Ga5SnP2As2Sb2 (space group Cm), middle pair | r2SCAN meta-GGA | a: 11.47 Å | lattice constant b: 8.354 Å | unit cell dimension c: 13.81 Å | shortest Sn–Sn distance: 4.750 Å
Mg3BN3 (space group P4/mmm) | GW (G₀W₀@HSE06) | theoretical maximum gap around the Fermi energy: 1.425 eV | theoretical energy separation between the highest filled and lowest empty states: 1.425 eV
Hf2PdAl3 (space group P63/mmc), neutral Pd-on-Al antisite, 36-atom cell, from the pure elements | DFT (PBEsol) | E_form: -0.36 eV
ScNi2Sb (space group P63/mmc) | PET-OMat-S (machine-learned potential) | C44: 52.27 GPa | Poisson's ratio νH in the Hill approximation: 0.323 | polycrystalline longitudinal sound velocity: 5.121 km s⁻¹ | aggregate shear-wave velocity VS: 2.618 km s⁻¹ | Debye temperature derived from elastic moduli: 346.9 K
Cs2Ga2AsPO (space group Cm) | WC (remark: doubtful) | directional harmonic mean hole mass ⟨1/mh*⟩⁻¹: 0.576 m₀
Sn3Se4 (space group C2/m) | r2SCAN meta-GGA | V/N: 28.0 A^3/atom
Ir3Co (space group R-3m), (11-20) surface, 4.0 Å film | DFT (PBEsol) | vacuum work function: 4.88 eV
CeIrAlH2 (space group P63/mmc), neutral C in an interstitial position (C(i)), 30-atom simulation cell, with respect to the elemental phases | r2SCAN meta-GGA (remark: doubtful: it includes the strain energy of another functional's geometry) | E_form: 1.93 eV
ordered In0.5Ga0.125Al0.375N (space group Cm), neutral vacant Al site (VAl) (site 2 of 3), 32-atom simulation cell, with respect to the elemental phases | r2SCAN+rVV10 (remark: doubtful: the cell, or its vacuum, may be too small for this result) | E_form: 9.22 eV
Zr5C4N (space group Immm) | r2SCAN meta-GGA | a: 3.317 Å | lattice constant b: 4.681 Å | unit cell dimension c: 16.59 Å | ρ: 6.681 g/cm³ | average nearest-neighbor distance ⟨dNN⟩: 2.325 Å | smallest interatomic separation: 2.309 Å
CsBiSTe (space group R3m), (11-20) surface plane, 6.5 Å slab | sX-LDA | theoretical band gap Eg: 1.55 eV
Zr4NiCu (space group I422), (100) surface plane, 9.8 Å slab | r2SCAN meta-GGA | average nearest-neighbor distance ⟨dNN⟩: 2.661 Å | film thickness measured between the outermost atomic centers: 8.235 Å | smallest interatomic separation: 2.563 Å
ordered Hf0.4Zr0.6C (space group C2/m), (100) surface plane, 19.0 Å slab | HISS | density of electronic states g(E) within roughly 0.2 eV on either side of the Fermi level: 0.214 states/eV per atom
Sc3PtGa5 (space group P-62m), (10-10) surface, 5.7 Å film | r2SCAN meta-GGA | γ_surf: 1.63 J m-2
FrRb4H5 (space group Immm) | DFT (PBEsol) | V/N: 27.4 A^3/atom
Ca2Ir3PdGe4 (space group P-4m2), neutral B in an interstitial position (B(i)), 30-atom simulation cell, with respect to the elemental phases | BEEF-vdW (remark: doubtful: it includes the strain energy of another functional's geometry) | E_form: 1.38 eV